ordered Ga₀.₈Al₀.₂Sb [I4̄m2]; r2SCAN meta-GGA; density 5.243 g/cm³; mean distance to the nearest neighbour 2.659 Å; lattice constant a 4.349 Å; lattice constant c 30.63 Å; mean distance from the Sb site to its 4 nearest neighbours 2.660 Å